Simulation summary

Crystal  Symmetry  System  expt.  Functional  Theoretical energy band gap [eV]
In2Ga3Sb5  Imm2  (100) surface, 6.7 Å film  bulk Ga0.6In0.4Sb (alloy, F-43m): band gap = 0.4 eV (polycrystal, 300 K, electrical and optical)  WC  0.24
Ag-Cu-Sn compound AgCuSn  #139  (001) surface plane, 12.6 Å film  -  DFT-LDA  0.00